Calculations on monoclinic InAuAs$_2$ (P2/m) with LDA yield a density of states within about 0.2 eV of the Fermi energy of 0.401 states/eV per atom. With HSE03+SOC, we obtain for tetragonal BaMg$_2$Ge$_2$ (I4/mmm) (using the BaMg$_2$Au$_2$ cell parameters) a density of states within about 0.2 eV of the Fermi energy of 0.495 states/eV per atom. Calculations on tetragonal HgMnPd (P4/nmm) with PBEsol (remark: not the ground state) yield a density of states within about 0.2 eV of the Fermi energy of 0.688 states/eV per atom, a degree of spin polarisation around E$_F$ of 51.03 %, a C$_{11}$ of 167.4 GPa, a C$_{12}$ of 86.47 GPa, a C$_{13}$ of 99.34 GPa and a C$_{33}$ of 127.1 GPa. Calculations on tetragonal AuPt$_2$Zn (I-4m2) with HSE06 yield a density of states within about 0.2 eV of the Fermi energy of 0.373 states/eV per atom and a mean magnitude of the group velocity on the Fermi surface of 6.793 10⁵ m/s. With revTPSS, we obtain for orthorhombic SrIrZn (Imma) a density of states within about 0.2 eV of the Fermi energy of 0.658 states/eV per atom. Calculations on tetragonal ZrIn$_2$Ga (I4/mmm) with LDA yield a density of states within about 0.2 eV of the Fermi energy of 0.291 states/eV per atom and a mean magnitude of the group velocity on the Fermi surface of 7.368 10⁵ m/s. With SCAN+rVV10, we obtain for hexagonal SrAg$_5$ (P6/mmm) (biaxially strained by -1.5% in the (11-20) plane) a density of states within about 0.2 eV of the Fermi energy of 0.393 states/eV per atom, a strain energy per atom of 2.673 meV per atom and an average of the two in-plane principal stresses (tension taken as positive) of -1.295 GPa. With PBEsol, we obtain for hexagonal TiAs (titanium monoarsenide) (P-6m2) (biaxially strained by -2% in the (0001) plane) a density of states within about 0.2 eV of the Fermi energy of 0.809 states/eV per atom, a mean magnitude of the group velocity on the Fermi surface of 2.593 10⁵ m/s, a degree of spin polarisation around E$_F$ of -23.95 %, a maximum atom-resolved spin moment of 0.488 μB, a strain energy per atom of 7.142 meV per atom and an average of the two in-plane principal stresses (tension taken as positive) of -3.296 GPa. With MS-PBEl, we obtain for tetragonal Ir$_4$GeSi (P4/mmm) a density of states within about 0.2 eV of the Fermi energy of 0.845 states/eV per atom. With rVV10, we obtain for trigonal TaTiSi$_2$C$_4$ (P3m1) a density of states within about 0.2 eV of the Fermi energy of 0.298 states/eV per atom. Calculations on cubic AuNi$_3$ (Pm-3m) (using the AuCu$_3$ cell parameters) with PBEsol yield a density of states within about 0.2 eV of the Fermi energy of 1.770 states/eV per atom, a mean magnitude of the group velocity on the Fermi surface of 1.853 10⁵ m/s, a degree of spin polarisation around E$_F$ of -79.02 % and a maximum atom-resolved spin moment of 0.503 μB. Calculations on trigonal Sn$_3$Se$_4$Te$_2$ (P-3m1) with rVV10 yield a density of states within about 0.2 eV of the Fermi energy of 0.389 states/eV per atom, a G$_{VRH}$ of 10.09 GPa, an aggregate Young's modulus Y (VRH) of 26.65 GPa, a C$_{11}$ of 63.02 GPa, a C$_{12}$ of 24.08 GPa and a C$_{13}$ of 22.04 GPa.